Calculated properties

## Sc2Cu9Ga (space group P4/mmm), on the lattice of Sc2Co9Ga
BEEF-vdW results
calculated band gap: 0.00 eV

## CoAg4Cu3 (space group P3m1), +1.5% biaxial strain in the (10-10) plane
MACE-MPA-0 (machine-learned potential) results
volume per atom: 15.4 Å^3/atom

## Cu2Ge (space group Pnma)
PBEsol results
formation energy from the elements: 0.04 eV/atom

## Mg2Zr2Mn (space group I4/mmm)
CHGNet 0.3.0 (machine-learned potential) results
volume per atom: 20.5 Å^3/atom

## CaPAsO6 (space group P312)
SevenNet-0 (machine-learned potential) results
C44: 49.90 GPa
Poisson's ratio (Voigt–Reuss–Hill average): 0.270
longitudinal wave speed c_L in a polycrystal: 7.356 km s⁻¹
v_t (polycrystal): 4.132 km s⁻¹
Debye temperature from elastic constants: 613.5 K

## Mn8Sn (space group I4/mmm)
LDA results
DOS within ~0.2 eV of E_F: 1.174 states/eV per atom

## CoPtAl2 (space group P21)
HSE06 results
calculated band gap: 0.00 eV

## In8Al2N8BiSb (space group Pm)
vdW-DF-cx results
DOS within ~0.4 eV of E_F: 0.147 states/eV per atom

## Hf6GaSi (space group P-6m2)
PET-OMAD-S (machine-learned potential) results
volume per atom: 19.1 Å^3/atom

## Zr3Nb3Ir2 (space group Pmm2)
r2SCAN results
a: 5.229 angstrom
unit-cell parameter b: 5.311 angstrom
unit-cell edge length c: 5.266 angstrom
calculated density: 10.64 g/cc
average nearest-neighbour interatomic distance: 2.685 angstrom

## Ag2As2SeS (space group Pc)
HSE06+D3(BJ) results
calculated band gap: 0.00 eV

## Ag2HfSO6 (space group Fm-3m), at 7.5 GPa
r2SCAN results
volume per atom: 10.1 Å^3/atom

## ZrPd5Ga (space group P4/mmm), -2% uniaxial strain along [001]
r2SCAN results
DOS within ~0.2 eV of E_F: 0.162 states/eV per atom
stress along the uniaxial loading direction (positive for tension): -2.631 GPa

## alpha-V2O5 (space group Pmmn), +2.25% shear strain between [010] and [001]
PBEsol results
elastic strain energy: 0.644 meV/atom
shear stress τ: 0.724 GPa

## YMn2P2 (space group I4/mmm)
MACE-MPA-0 (machine-learned potential) results
lowest Γ-point phonon frequency excluding acoustic modes (imaginary reported as negative): 139.4 cm^-1

## Sc4RhPt2Pd (space group R-3m)
MACE-MPA-0 (machine-learned potential) results
lowest Γ-point phonon frequency excluding acoustic modes (imaginary reported as negative): 61.24 cm^-1